[rev-vdW-DF2] Al2 B4 N5 P1 (#146): formation energy = -0.81 eV/atom
[r2SCAN] S3 Se2 Sr6 Te1 (#8): formation energy = -2.35 eV/atom
[HSE06] As1 B1 Si2 (#122) (remark: doubtful: it includes the strain energy of another functional's geometry): formation energy = -0.10 eV/atom
[WC] Hf2Zr2GaSi (C2) (remark: doubtful: it includes the strain energy of another functional's geometry): formation energy = -0.62 eV/atom
[PET-OMAD-S (machine-learned potential)] Zr6ZnBiSb (P-6): formation energy = -0.47 eV/atom
[HSE06] IrRh2Ni2Al5 (R3m): formation energy = -1.04 eV/atom
[PET-OMat-S (machine-learned potential)] Tl2MnBr4Cl2 (I4/mmm): formation energy = -0.99 eV/atom
[HSE06+D3(BJ)] Hf2 S4 Se2 Ta1 (#164): formation energy = -1.54 eV/atom